crystal	system	theory	remark	result
gaseous GaMe2(OiPr)	name: isopropoxodimethylgallium	ωB97M-V//ωB97X-D3(BJ)	-	energy of the relaxed cation relative to the cation at the neutral geometry -0.80 eV
gaseous HI	name: hydrogen iodide	ωB97M-V//ωB97X-D3(BJ)	-	energy of the relaxed cation relative to the cation at the neutral geometry -0.01 eV
gaseous MoCl(OH)	name: chloro(hydroxo)molybdenum	ωB97M-V//ωB97X-D3(BJ)	-	energy of the relaxed cation relative to the cation at the neutral geometry -0.40 eV; change in anion energy upon geometry optimization from the neutral structure -0.39 eV
gaseous BH2(vinyl)	name: vinylborane	ωB97M-V//ωB97X-D3(BJ)	-	energy of the relaxed cation relative to the cation at the neutral geometry -0.89 eV; change in anion energy upon geometry optimization from the neutral structure -0.11 eV
gaseous B(SiH3)3	name: tris(silyl)borane	ωB97M-V//ωB97X-D3(BJ)	-	energy change on relaxation and rearrangement of the cation after vertical ionization -1.28 eV; change in anion energy upon geometry optimization from the neutral structure -0.37 eV
gaseous SeH(SiMe3)	name: hydrido(trimethylsilyl)selenium	ωB97M-V//ωB97X-D3(BJ)	-	energy of the relaxed cation relative to the cation at the neutral geometry -0.27 eV
gaseous CuCl	name: copper monochloride	ωB97M-V//ωB97X-D3(BJ)	-	energy of the relaxed cation relative to the cation at the neutral geometry 0.01 eV; change in anion energy upon geometry optimization from the neutral structure -0.05 eV
gaseous Si(SiCl3)	name: (trichlorosilyl)silicon	ωB97M-V//ωB97X-D3(BJ)	-	energy change on relaxation and rearrangement of the cation after vertical ionization -0.39 eV; change in anion energy upon geometry optimization from the neutral structure -1.06 eV
gaseous Si(OH)2	name: dihydroxosilicon	ωB97M-V//ωB97X-D3(BJ)	-	energy of the relaxed cation relative to the cation at the neutral geometry -0.60 eV
gaseous VO(OiPr)3	name: triisopropoxooxovanadium	ωB97M-V//ωB97X-D3(BJ)	-	energy of the relaxed cation relative to the cation at the neutral geometry -0.49 eV; change in anion energy upon geometry optimization from the neutral structure -1.04 eV
gaseous SiCl	name: chlorosilylidyne radical	ωB97M-V//ωB97X-D3(BJ)	-	energy of the relaxed cation relative to the cation at the neutral geometry -0.13 eV; change in anion energy upon geometry optimization from the neutral structure -0.16 eV
gaseous SiMe3(iPr)	name: isopropyltrimethylsilane	ωB97M-V//ωB97X-D3(BJ)	-	energy of the relaxed cation relative to the cation at the neutral geometry -1.01 eV
gaseous IrMeCl	name: chloro(methyl)iridium	ωB97M-V//ωB97X-D3(BJ)	a ground state's spin is unsure; not a one-electron transition, so may not be a spectrum's first strong band	energy of the relaxed cation relative to the cation at the neutral geometry -0.22 eV
gaseous TiHCl	name: chlorohydridotitanium	ωB97M-V//ωB97X-D3(BJ)	-	energy of the relaxed cation relative to the cation at the neutral geometry -0.31 eV
gaseous Sn(OtBu)3	name: tris(tert-butoxo)tin	ωB97M-V//ωB97X-D3(BJ)	-	energy of the relaxed cation relative to the cation at the neutral geometry -1.06 eV; change in anion energy upon geometry optimization from the neutral structure -0.79 eV
gaseous [NbCl5]2	name: niobium pentachloride dimer	ωB97M-V//ωB97X-D3(BJ)	-	energy of the relaxed cation relative to the cation at the neutral geometry -1.25 eV; change in anion energy upon geometry optimization from the neutral structure -0.46 eV